Simulation summary

| Formula | Theory | Shortest bond from adsorbate Mo to surface Mo [Å] | Shortest bond from adsorbate N to surface Mo [Å] | Mo-N bond length within the adsorbate [Å] |
|---|---|---|---|---|
| MoN adsorbed on Mo(110) | rev-vdW-DF2 | 2.44 | 2.04 | 2.03 |